First-principles data

Q: What does optB88-vdW give for a 2D sheet of CdI2-type PtSe2 (number of layers: 1)?
A: The E_vac − E_VBM is 5.82 eV.

Task: estimate the PBE result for ordered Ta1.5Nb1.5Ga2 in Amm2.
Answer: near-Fermi-level density of states (DOS, window half-width ≈ 0.4 eV) 0.399 states/eV per atom

Q: What does HSEsol give for arsenic replacing germanium (3-fold site) in SnSi2CGe2 in P3m1 ((0001) biaxial strain ε_∥ = -2% (ordered-cell indexing), 1 of 8 sublattice sites)?
A: The calculated energy of the lowest unoccupied state relative to the highest occupied state is 0.000 eV.

Task: estimate the SevenNet-0 (machine-learned potential) result for Cl substituting for S (site 2 of 3) in Sn2S3Te in P3m1 (1 in 12) (remark: doubtful: it includes the strain energy of another functional's geometry).
Answer: energy of substitution -0.80 eV

Q: What does PBEsol give for neutral antisite copper on the sulfur sublattice (next to 3 Cu) in Na2CuTiS4 in P-6m2 (supercell size: 32 atoms)?
A: The average nearest-neighbor outward relaxation at the defect site is 0.434 Å and the maximum atomic displacement in the host lattice is 0.624 Å.

Q: What does PBEsol give for the (001) surface of ZrNb2CN2 in I4/mmm (6.7 Å film)?
A: The average distance from each atom to its closest neighbor is 2.157 Å, the slab thickness d between the centres of the outermost atoms is 4.618 Å and the smallest interatomic separation is 2.063 Å.

Q: What does PBEsol give for a (010)-oriented ordered Hf0.5Ti0.5Si surface in Pmn21 (13.3 Å thick layer)?
A: The average distance from each atom to its closest neighbor is 2.489 Å, the slab thickness d between the centres of the outermost atoms is 11.68 Å and the smallest interatomic separation is 2.389 Å.

Task: estimate the PBEsol result for neutral antisite bismuth on the copper sublattice in Cu2SnBi in P-6m2 (supercell size: 32 atoms).
Answer: average nearest-neighbor outward relaxation at the defect site 0.236 Å and maximum atomic displacement in the host lattice 0.291 Å

Q: What does PBEsol give for Li2ZnGeO4 in C2/m?
A: The cell volume per atom is 8.9 Å^3/atom.

Q: What does PET-MAD-S 1.6 (machine-learned potential) give for a (10-10)-oriented Au2CuSn3 surface in P-3m1 (3.7 Å thick layer)?
A: The E_surf is 0.62 J/m^2.

Q: What does PBE give for Sc2TaNbO8 in I-4?
A: The cell volume per atom is 11.2 Å^3/atom.

Q: What does PBE+rVV10L give for ordered W0.5Mo0.5O3 in Pc?
A: The calculated maximum bandgap in the neighbourhood of the Fermi energy is 1.869 eV and the calculated energy of the lowest unoccupied state relative to the highest occupied state is 1.869 eV.

Q: What does MACE-MPA-0 (machine-learned potential) give for a (100)-oriented ordered HfGe0.5Si1.5 surface in C2 (8.8 Å thick layer)?
A: The E_surf is 1.61 J/m^2.

Q: What does PBE give for Al substituting for Zn (next to 4 S) in Zn5S4Se in I-4 (1 in 15)?
A: The lattice parameter along the a axis is 8.749 Å, the c-axis lattice parameter is 5.537 Å, the average distance from the dopant site to its 4 nearest neighbors is 2.311 Å and the ΔV/V (per-atom volumes) is 1.687 %.

Task: estimate the PBEsol+D3(BJ) result for the (110) surface of chalcopyrite MgSiAs2 in I-42d (4.2 Å film).
Answer: electron affinity (EA) 4.26 eV

Task: estimate the rigid-ion Morse (force field) result for MgZnGe2O6 in R3.
Answer: arithmetic mean of the Voigt and Reuss shear moduli 89.68 GPa, VRH Young's modulus 232.3 GPa, elastic modulus C11 383.3 GPa, elastic modulus C12 147.9 GPa, elastic modulus C13 88.78 GPa and elastic modulus C33 309.0 GPa

Q: What does LDA give for a (110)-oriented TiVSi4 surface in F222 (8.1 Å thick layer)?
A: The work function φ is 4.38 eV.

Task: estimate the r2SCAN result for a (100)-oriented ScTaO4 surface in Cmmm (10.0 Å thick layer).
Answer: E_surf 2.37 J/m^2

Task: estimate the PBE result for a (11-20)-oriented LiNbO3-type LiTaO3 surface (5.1 Å thick layer).
Answer: electron affinity (EA) 2.47 eV

Task: estimate the PBE result for the (010) surface of ZrTiFe2H2 in Amm2 (6.0 Å film).
Answer: work function φ 3.49 eV

Task: estimate the PBE+D3 result for a (010)-oriented Al6As5P surface in Cm (12.1 Å thick layer).
Answer: E_vac − E_VBM 5.37 eV

Task: estimate the SevenNet-l3i5+D3(BJ) (machine-learned potential) result for antimony replacing selenium (site 1 of 6) in HfZrSnSe6 in P3m1 (sublattice concentration 1/24).
Answer: energy of substitution 1.08 eV

Task: estimate the r2SCAN result for YRu2Si2 in I4/mmm.
Answer: near-Fermi-level density of states (DOS, window half-width ≈ 0.2 eV) 0.458 states/eV per atom

Task: estimate the optB88-vdW result for sulfur replacing selenium (site 2 of 4) in NbW3Se8 in P-6m2 (sublattice concentration 1/24) (remark: doubtful: it includes the strain energy of another functional's geometry).
Answer: energy of substitution -0.70 eV

Q: What does r2SCAN give for a thin film exposing the (11-20) face of NbSiC2 (with a thickness of about 8 Å)?
A: The total DOS at the Fermi energy is 0.271 states/eV per atom.

Q: What does PBEsol+U give for LiNbO3-type MnTiO3 (remark: not the ground state)?
A: The net spin moment is 1.00 Bohr magnetons per atom.

Task: estimate the PBE result for a (11-20)-oriented Li2TaNbO6 surface in R-3 (10.3 Å thick layer).
Answer: E_vac − E_VBM 6.98 eV

Task: estimate the SCAN result for the neutral magnesium self-interstitial in Na2MgSiO4 in Pc (supercell size: 32 atoms).
Answer: calculated maximum bandgap in the neighbourhood of the Fermi energy 3.371 eV and calculated energy of the lowest unoccupied state relative to the highest occupied state 0.833 eV

Task: estimate the LDA result for a (010)-oriented K4HfCS6 surface in Imm2 (11.3 Å thick layer) (remark: doubtful: it includes the strain energy of another functional's geometry).
Answer: E_surf 0.25 J/m^2

Task: estimate the PBEsol result for a (010)-oriented In2AlP3 surface in Imm2 (6.1 Å thick layer).
Answer: average distance from each atom to its closest neighbor 2.439 Å, slab thickness d between the centres of the outermost atoms 4.309 Å and smallest interatomic separation 2.404 Å

Task: estimate the SevenNet-0 (machine-learned potential) result for a neutral gallium monovacancy in wurtzite GaN (supercell of 36 atoms, under gallium-rich conditions).
Answer: formation enthalpy 7.16 eV

Task: estimate the PET-OMAD-S (machine-learned potential) result for a (0001)-oriented C40 NbSi2 surface (8.8 Å thick layer).
Answer: E_surf 2.13 J/m^2